Computed values

Compound & Space group & System & Theory & Remark & Highest zone-center phonon [cm⁻¹] \\
\hline
tetragonal V$_8$Pd & I4/mmm & at a pressure of 1.5 GPa & DFT (r2SCAN) & without LO-TO splitting & 335 \\
tetragonal Rb$_2$HgSiSe$_4$ & I-42m & - & DFT-PBEsol & without LO-TO splitting & 391 \\
Sr2Cd4AlInSi2 & C2 & at 0.5 GPa & PET-OMAD-S (machine-learned potential) & without LO-TO splitting & 323 \\
orthorhombic TiTaW$_2$Si$_2$ & Fmm2 & - & DFT-PBEsol & without LO-TO splitting & 471 \\
tetragonal VPt$_2$Ag & P4/mmm & - & DFT (r2SCAN) & without LO-TO splitting & 293 \\
triclinic Ag$_2$Zn$_2$AlGaS$_6$ & P1 & - & PET-MAD-S 1.6 (machine-learned potential) & without LO-TO splitting & 460 \\
monoclinic Cu$_2$Ga$_2$Se$_3$Te & C2 & [100], [010] shear strain component = +3.6% & DFT (r2SCAN) & without LO-TO splitting & 241 \\
rhombohedral Ga$_3$Al$_5$As$_4$Bi$_4$ & R3m & - & DFT-PBEsol & without LO-TO splitting & 356 \\